Compound; System; Theory; Remark; Result
Ga2O3 with an amorphous structure; "O atom (bonded to 3 Ga; 2.86 Å from the defect) at interstitial H (charge -1; as H on metal; nearest metals Ga at 1.5 Å, Ga at 2.6 Å, Ga at 2.6 Å, Ga at 2.7 Å and Ga at 3.4 Å)"; r2SCAN; "such values missed their lab check; a learned potential made the glass; usually not the lowest form at this charge"; "C_Q (e²qQ/h) of ¹⁷O 6.06 MHz; quadrupolar asymmetry parameter ηQ 0.32"
In-Ga-O in the amorphous phase (In:Ga at. ratio 1:5); "O atom (bonded to 1 In and 2 Ga; 3.97 Å from the defect) at interstitial H (charge +1; as a hydroxyl; nearest metals Ga at 2.4 Å, Ga at 2.5 Å, Ga at 2.6 Å, In at 2.8 Å and Ga at 2.8 Å)"; HSE06 on r2SCAN geometries; "such values missed their lab check; a learned potential made the glass; the sign means little, as η is near 1"; C_Q (e²qQ/h) of ¹⁷O 4.64 MHz
amorphous In-Ga-Zn-O (In:Ga:Zn = 1:3:2); "O atom (bonded to 2 Ga and 2 Zn; 3.36 Å from the defect) at an O vacancy (charge +2; the missing O was bonded to 3 Ga and 1 Zn; nearest metals Ga at 2.1 Å, Ga at 2.3 Å, Ga at 2.3 Å, Zn at 2.4 Å and Ga at 3.0 Å)"; r2SCAN; "such values missed their lab check; a learned potential made the glass"; "C_Q (e²qQ/h) of ¹⁷O 0.70 MHz; quadrupolar asymmetry parameter ηQ 0.28"
amorphous In-Ga-Zn oxide (In:Ga:Zn = 1:4:1); O atom (bonded to 2 In and 2 Ga at 1.91 to 2.31 Å), defect-free, quenched sample 4; r2SCAN with semicore states; "such values missed their lab check; a learned potential made the glass"; C_Q (e²qQ/h) of ¹⁷O -2.19 MHz
amorphous In-Ga-Zn-O (In:Ga:Zn = 2:1:2); "O atom (bonded to 1 In and 3 Zn; 2.99 Å from the defect) at interstitial H (charge -1; as H on metal; nearest metals Zn at 1.6 Å, In at 1.9 Å, Ga at 3.4 Å, Zn at 3.5 Å and Zn at 3.5 Å)"; HSE06 on r2SCAN geometries; "such values missed their lab check; a learned potential made the glass; usually not the lowest form at this charge; the sign means little, as η is near 1"; C_Q (e²qQ/h) of ¹⁷O 1.65 MHz
In-Zn-O in the amorphous phase (In:Zn at. ratio 5:1); "O atom (bonded to 3 In; 3.22 Å from the defect) at an O vacancy holding two H (charge +2; as one H on metal and a hydroxyl; the missing O was bonded to 2 In and 1 Zn; nearest metals Zn at 1.8 Å, In at 2.2 Å, In at 2.5 Å, In at 3.4 Å and In at 3.4 Å)"; r2SCAN; "such values missed their lab check; a learned potential made the glass"; "C_Q (e²qQ/h) of ¹⁷O 5.38 MHz; quadrupolar asymmetry parameter ηQ 0.20"
Ga-Zn-O in the amorphous phase (Ga:Zn at. ratio 5:1); O atom (bonded to 2 Ga at 1.79 Å), quenched structure 8, no defects; r2SCAN with semicore states; "such values missed their lab check; a learned potential made the glass; the sign means little, as η is near 1"; C_Q (e²qQ/h) of ¹⁷O 4.38 MHz
In-Zn-O in the amorphous phase (In:Zn at. ratio 2:1); O atom (bonded to 3 In and 1 Zn at 2.04 to 2.36 Å), quenched structure 8, no defects; r2SCAN with semicore states; "such values missed their lab check; a learned potential made the glass"; C_Q (e²qQ/h) of ¹⁷O 3.09 MHz
Ga-Zn-O in the amorphous phase (Ga:Zn at. ratio 1:2); "O atom (bonded to 1 Ga and 3 Zn; 3.51 Å from the defect) at an O vacancy holding one H (charge -1; as H on metal; the missing O was bonded to 1 Ga and 2 Zn; nearest metals Zn at 1.3 Å, Zn at 2.0 Å, Ga at 2.7 Å, Ga at 3.2 Å and Ga at 3.4 Å)"; r2SCAN; "such values missed their lab check; a learned potential made the glass; metals trap two of the electrons, and in HSE06 such forms are almost never as stable as charge +1"; "C_Q (e²qQ/h) of ¹⁷O -2.57 MHz; quadrupolar asymmetry parameter ηQ 0.60"
amorphous In-Ga-Zn oxide (In:Ga:Zn = 1:3:6); "O atom (bonded to 1 In and 2 Zn; 2.87 Å from the defect) at an O vacancy holding one H (charge +1; as H on metal; the missing O was bonded to 4 Zn; nearest metals Zn at 1.8 Å, Zn at 2.1 Å, Zn at 2.7 Å, Zn at 2.8 Å and Ga at 3.5 Å)"; r2SCAN; "such values missed their lab check; a learned potential made the glass"; "C_Q (e²qQ/h) of ¹⁷O 4.77 MHz; quadrupolar asymmetry parameter ηQ 0.41"
amorphous In-Ga-Zn-O (In:Ga:Zn = 3:1:1); O atom (bonded to 1 In, 2 Ga and 1 Zn at 1.86 to 2.30 Å), quenched structure 7, no defects; LAK on r2SCAN geometries; "such values missed their lab check; a learned potential made the glass; the sign means little, as η is near 1"; C_Q (e²qQ/h) of ¹⁷O -3.25 MHz
amorphous In-Zn oxide (In:Zn = 1:1); "O atom (bonded to 3 In and 2 Zn; to 2 In and 1 Zn without the defect; 3.65 Å from the defect) at interstitial H (charge -1; as a hydroxyl; nearest metals In at 2.6 Å, In at 2.7 Å, In at 3.2 Å, In at 3.2 Å and In at 3.4 Å)"; r2SCAN; "such values missed their lab check; a learned potential made the glass; it may ionize in a larger cell; metals trap two of the electrons, and in HSE06 such forms are almost never as stable as charge +1"; "C_Q (e²qQ/h) of ¹⁷O 2.59 MHz; quadrupolar asymmetry parameter ηQ 0.40"